Calculated properties

| crystal | symmetry | case | theory | remark | surface energy γ [J/m²] |
|---|---|---|---|---|---|
| CoOs3Si4 | Im-3m | (211) surface | DFT (r2SCAN) | - | 1.63 |
| barium strontium bismuth iodide BaSr₂BiI₃ | P3₁21, #152 | (101̄2)-oriented surface | DFT (r2SCAN) | - | 0.37 |
| Cu₂Nb₇TcO₂₀F (201̄) | Cm, #8 | - | DFT (r2SCAN) | - | 0.89 |
| calcium gold oxide CaAu₂O₂ | I4₁/amd, #141 | (100)-oriented surface | r²SCAN+rVV10 | - | 0.75 |
| BiSiBO₅ (21̄1̄1) | P3₁, #144 | - | DFT (r2SCAN) | may be polar | 1.00 |
| Li₂BaMg₂GeTe₂ (0001) | R3̄m, #166 | - | r²SCAN+rVV10 | - | 0.49 |
| ReSiB (103) | I4mm, #107 | - | DFT (r2SCAN) | - | 2.73 |
| barium nickel germanide BaNi₂Ge₂ | I4/mmm, #139 | (102)-oriented surface, spin polarization neglected | r²SCAN+rVV10 | - | 1.06 |